Computed values

## CHC(O)O(ads) → CO$_2$(ads) + CH(ads) on Rh(211)
harmonic transition-state theory on optB88-vdW//rev-vdW-DF2 results
remark: the same calculation in rev-vdW-DF2 missed its lab check on barriers
log10(k$_f$/s⁻¹) at 200 °C: 5.2
log10(k$_f$/s⁻¹) at 300 °C: 6.6
log10(k$_f$/s⁻¹) at 400 °C: 7.6
base-10 logarithm of the per-site reverse rate constant in s⁻¹ at 300 °C and unit coverages: 1.4

## reaction Ru(tmm)(CO)2* → Ru(tmm)(CO)* + CO* on Ru(10-15), tmm: trimethylenemethane
harmonic transition-state theory on rev-vdW-DF2 results
remark: this method missed its lab check on barriers
log10(k$_f$/s⁻¹) at 200 °C: 11.4
log10(k$_f$/s⁻¹) at 300 °C: 11.8
log10(k$_f$/s⁻¹) at 400 °C: 12.0
base-10 logarithm of the per-site reverse rate constant in s⁻¹ at 300 °C and unit coverages: 9.2

## the reaction RhCl(CO)2* + SiH3* → Rh(CO)2* + SiH3Cl* on Si-terminated MnP-type RhSi(011) (axes b < a < c)
harmonic transition-state theory on rev-vdW-DF2 results
remark: this method missed its lab check on barriers; further bonds break past the saddle
base-10 logarithm of the per-site forward rate constant in s⁻¹ at 200 °C and unit coverages: 3.5
base-10 logarithm of the per-site forward rate constant in s⁻¹ at 300 °C and unit coverages: 5.2
base-10 logarithm of the per-site forward rate constant in s⁻¹ at 400 °C and unit coverages: 6.5
base-10 logarithm of the per-site reverse rate constant in s⁻¹ at 300 °C and unit coverages: 8.3

## elementary step CH$_2$OH* → CH$_2$* + OH* over (Ni,Si)-terminated NiSi(010) indexed with b < a < c
harmonic transition-state theory on rev-vdW-DF2 results
remark: this method missed its lab check on barriers
log10(k$_f$/s⁻¹) at 200 °C: 9.0
log10(k$_f$/s⁻¹) at 300 °C: 9.8
log10(k$_f$/s⁻¹) at 400 °C: 10.4
base-10 logarithm of the per-site reverse rate constant in s⁻¹ at 300 °C and unit coverages: -3.0

## reaction Mo(N(CH3)2)3* → Mo(N(CH3)2)2* + N(CH3)2* on Mo/N-terminated β-Mo2N(001)
harmonic transition-state theory on rev-vdW-DF2 results
remark: this method missed its lab check on barriers; the program warned about an electronic state
log10(k$_f$/s⁻¹) at 200 °C: 4.4
log10(k$_f$/s⁻¹) at 300 °C: 6.0
log10(k$_f$/s⁻¹) at 400 °C: 7.1
base-10 logarithm of the per-site reverse rate constant in s⁻¹ at 300 °C and unit coverages: 6.8

## reaction Ni(dmap)* → Ni(CH3N(CH3)CH2C(CH3)O)* + H* on Si-terminated NiSi2(111), dmap: 1-dimethylamino-2-propoxide
harmonic transition-state theory on optB88-vdW//rev-vdW-DF2 results
remark: the same calculation in rev-vdW-DF2 missed its lab check on barriers; the barrier may be too low, as DFT didn't follow the whole path
log10(k$_f$/s⁻¹) at 200 °C: -0.9
log10(k$_f$/s⁻¹) at 300 °C: 1.6
log10(k$_f$/s⁻¹) at 400 °C: 3.4
base-10 logarithm of the per-site reverse rate constant in s⁻¹ at 300 °C and unit coverages: 6.5

## the reaction CH2NH2* → CH2NH* + H* on Hf/N-terminated HfN(100)
harmonic transition-state theory on RPBE//rev-vdW-DF2 results
remark: the program warned about an electronic state; the barrier may be too low, as DFT didn't follow the whole path
log10(k$_f$/s⁻¹) at 200 °C: 0.8
log10(k$_f$/s⁻¹) at 300 °C: 2.9
log10(k$_f$/s⁻¹) at 400 °C: 4.3
base-10 logarithm of the per-site reverse rate constant in s⁻¹ at 300 °C and unit coverages: -1.2

## surface reaction CHNH_ads → CNH_ads + H_ads on single-crystal Ir(111)
harmonic transition-state theory on rev-vdW-DF2 results
remark: this method missed its lab check on barriers
log10(k$_f$/s⁻¹) at 200 °C: 4.2
log10(k$_f$/s⁻¹) at 300 °C: 5.8
log10(k$_f$/s⁻¹) at 400 °C: 6.9
base-10 logarithm of the per-site reverse rate constant in s⁻¹ at 300 °C and unit coverages: 3.7

## the reaction SiF4* → SiF3* + F* on Si-terminated tetragonal WSi2(112)
harmonic transition-state theory on rev-vdW-DF2 results
remark: this method missed its lab check on barriers; DFT didn't follow the whole path
log10(k$_f$/s⁻¹) at 200 °C: 2.1
log10(k$_f$/s⁻¹) at 300 °C: 3.7
log10(k$_f$/s⁻¹) at 400 °C: 4.8
base-10 logarithm of the per-site reverse rate constant in s⁻¹ at 300 °C and unit coverages: -5.1
log10 of the probability of reaction per surface impingement from the gas at 300 °C: -9.5

## the reaction Al(Me-amd)(CH3)* → Al(CH3)* + Me-amd* on Cu(111), Me-amd: N,N'-dimethylacetamidinate
harmonic transition-state theory on optB88-vdW//rev-vdW-DF2 results
remark: the same calculation in rev-vdW-DF2 missed its lab check on barriers
log10(k$_f$/s⁻¹) at 200 °C: -0.7
log10(k$_f$/s⁻¹) at 300 °C: 1.4
log10(k$_f$/s⁻¹) at 400 °C: 2.9
base-10 logarithm of the per-site reverse rate constant in s⁻¹ at 300 °C and unit coverages: 10.6

## reaction Ti(N(CH3)2)2Cp(NH)* → Ti(N(CH3)2)2(Cp)* + NH* on N/Ti-terminated TiN(100)
harmonic transition-state theory on RPBE//rev-vdW-DF2 results
remark: only an estimate, as no saddle converged
log10(k$_f$/s⁻¹) at 200 °C: -6.1
log10(k$_f$/s⁻¹) at 300 °C: -2.9
log10(k$_f$/s⁻¹) at 400 °C: -0.6
base-10 logarithm of the per-site reverse rate constant in s⁻¹ at 300 °C and unit coverages: 2.0

## SiHCl$_3$_ads → SiCl$_3$_ads + H_ads on silicon-terminated CoSi$_2$(111)
harmonic transition-state theory on r2SCAN+rVV10//rev-vdW-DF2 results
remark: the same calculation in rev-vdW-DF2 missed its lab check on barriers
log10(k$_f$/s⁻¹) at 200 °C: 7.3
log10(k$_f$/s⁻¹) at 300 °C: 8.2
log10(k$_f$/s⁻¹) at 400 °C: 8.8
base-10 logarithm of the per-site reverse rate constant in s⁻¹ at 300 °C and unit coverages: -2.1
log10 of the probability of reaction per surface impingement from the gas at 300 °C: -4.5

## reaction Mo((CH3)3CN)2(N(CH3)2)2* → Mo(CH3C(CH2)(CH3)N)((CH3)3CN)(N(CH3)2)2* + H* on Mo(110) precovered with 3.4 N(CH3)2 per nm², slab area 1.75 × 10⁻¹⁴ cm² per cell
harmonic transition-state theory on optB88-vdW//rev-vdW-DF2 results
remark: the same calculation in rev-vdW-DF2 missed its lab check on clean surfaces' barriers; the layer rearranges into a higher form than its reference, and a lower one may exist; may be too fast, as any rise to the separated fragments isn't counted
log10(k$_f$/s⁻¹) at 200 °C: -5.7
log10(k$_f$/s⁻¹) at 300 °C: -3.9
log10(k$_f$/s⁻¹) at 400 °C: -2.6
log10 of the reactive sticking probability at 300 °C, assuming no blocking by the layer: -15.5

## the reaction SiHI2* → SiHI* + I* on Si-terminated NbSi2(10-12)
harmonic transition-state theory on rev-vdW-DF2 results
remark: this method missed its lab check on barriers; no saddle, as the path falls straight to the products
log10(k$_f$/s⁻¹) at 200 °C: 11.8
log10(k$_f$/s⁻¹) at 300 °C: 11.8
log10(k$_f$/s⁻¹) at 400 °C: 11.9
base-10 logarithm of the per-site reverse rate constant in s⁻¹ at 300 °C and unit coverages: 4.7

## HCHO_ads → HCO_ads + H_ads on aluminum-terminated Al$_3$Ta(110)
harmonic transition-state theory on rev-vdW-DF2 results
remark: this method missed its lab check on barriers
log10(k$_f$/s⁻¹) at 200 °C: 4.1
log10(k$_f$/s⁻¹) at 300 °C: 5.8
log10(k$_f$/s⁻¹) at 400 °C: 6.9
log10 of the probability of reaction per surface impingement from the gas at 300 °C: 0.0

## dissociation of adsorbed SiBrCH₃ into SiCH₃* and Br* on Si-terminated t-MoSi₂(112) (tetragonal)
harmonic transition-state theory on r2SCAN+rVV10//rev-vdW-DF2 results
remark: the same calculation in rev-vdW-DF2 missed its lab check on barriers
log10(k$_f$/s⁻¹) at 200 °C: 9.7
log10(k$_f$/s⁻¹) at 300 °C: 10.2
log10(k$_f$/s⁻¹) at 400 °C: 10.5